r2SCAN+rVV10 predicts that the reaction OH* + aniline → NHPh* + H2O on OH/H<sub>2</sub>O-terminated GaN(0001), with OH on 3/4 and H<sub>2</sub>O on 1/4 of the topmost Ga atoms (1.05 nm² cell) (remark: other bonds change too; the polar slab has an unscreened field; the slab has a lower form) has a length of the new Ga-N bond in the product of 1.88 Å.